Computed values

La2PtGa [P21/m], neutral nitrogen interstitial, supercell size: 32 atoms / SG4 / average DOS within approximately ±0.4 eV of the Fermi level: 0.932 states/eV per atom
Ta5W2VC8 [Cm], neutral W vacancy (site 1 of 2), 48-atom cell / r²SCAN (remark: doubtful: the average over energy may be far from the value at the Fermi level itself, and can even change the other way) / average DOS within approximately ±0.4 eV of the Fermi level: 0.323 states/eV per atom
BaCuSn [P-6m2], neutral vacant barium site, supercell size: 24 atoms / HSE / average DOS within approximately ±0.4 eV of the Fermi level: 0.592 states/eV per atom
TaIrSi [P21/m] / r²SCAN+SOC / average DOS within approximately ±0.4 eV of the Fermi level: 0.352 states/eV per atom